First-principles data

clean TiN(100) surface, reaction Ru(EtCp)(dmpd) → Ru(EtCp)* + dmpd* (Ru(EtCp)(dmpd) = (2,4-dimethylpentadienyl)(ethylcyclopentadienyl)ruthenium) at a full inhibitor layer of acetic acid (bound by AcOH → C2H3O2* + ½ H2; 5.6 per nm²), less one molecule per cell,, A = 1.78 nm², P = 10 Pa
functional: transition-state theory on optB88-vdW//r²SCAN+rVV10
remark: not checked against measurements; a product has no bond to the surface, and might desorb; from a constrained structure, not a true saddle; with estimated vibrations
log10(k$_{rev}$/s⁻¹) at 250 °C: -2.7